DFT results

With r2SCAN+U, we obtain for Co₂O₃H₃Cl [C2/m] a band gap pressure coefficient of -22.1 meV/GPa, a calculated dE_g/d ln V of 1.32 eV, a calculated rate of change of the minimum vertical gap with the natural logarithm of volume of 1.33 eV, a logarithmic volume derivative of the magnetic moment of 0.03 and a K of 59.7 GPa.
With r²SCAN, we obtain for Co₂HgS₄ [Fd3̄m] a r2SCAN-calculated gap in the absence of spin-orbit effects of 0.69 eV.